formula	space group	case	functional	remark	ionization energy from the highest occupied level [eV]
Si2N2O (disilicon dinitride oxide)	Cmc21, #36	(010) facet, sinoite structure, axes c < b < a, 16.5 Å slab, relaxed in the 1×1 cell, cut between atomic planes 1.37 Å apart, with N outermost on both sides	DFT-r2SCAN	may be a surface state	6.79